Computed values

Task: estimate the r²SCAN-D4//ωB97X-D3(BJ) result for the gas-phase dissociation SiCpCl2 → SiCl2 + Cp (remark: not checked against measurements).
Answer: bond dissociation energy (BDE) at 0 K 1.40 eV

Q: What does CCSD(T)//ωB97X-D3(BJ) give for cleavage of the CoS–S bond in gas-phase CoS2 (remark: not checked against measurements; a ground state's spin is unsure)?
A: The bond dissociation energy (BDE) at 0 K is 2.45 eV.

Q: What does B2GP-PLYP-D3(BJ)//ωB97X-D3(BJ) give for the gas-phase dissociation MoBr2(CO)3 → MoBr(CO)3 + Br (remark: not checked against measurements; a ground state's spin is unsure)?
A: The bond dissociation energy (BDE) at 0 K is 2.63 eV.

Q: What does r²SCAN-D4//ωB97X-D3(BJ) give for the gas-phase dissociation BCl3(NHMe2) → BCl2(NHMe2) + Cl (remark: not checked against measurements)?
A: The bond dissociation energy (BDE) at 0 K is 4.78 eV.